{"formula": "TaNbPt4", "sg": "Cmmm", "xc": "RPA@r2SCAN", "ΔE_mix vs. I4/mmm TaPt2 and I4/mmm NbPt2 [meV per atom]": -0.928}
{"formula": "Ta3NbPt8", "sg": "Immm", "xc": "r2SCAN+SOC", "remark": "doubtful: it includes the strain energy of another functional's geometry", "ΔE_mix vs. I4/mmm TaPt2 and I4/mmm NbPt2 [meV per atom]": 0.131}